DFT results

When the (110) surface of Hf4MnRh3 [P4/mmm] (9.1 Å film) is calculated with GGA-PBEsol, the γ_surf is 2.0 J/m2.
When the (010) surface of Mn2Ta2O7 [No. 12] (8.9 Å film) is calculated with MACE-MPA-0 (machine-learned potential) (remark: not the ground state), the γ_surf is 0.7 J/m2.